Calculated properties

- SrIn₂ (P6₃/mmc, No. 194): DFT-r2SCAN magnetization M 0.00 Bohr magnetons per atom
- MgSnO (Pmma, No. 51): r2SCAN+rVV10 ΔH_f -1.95 eV/atom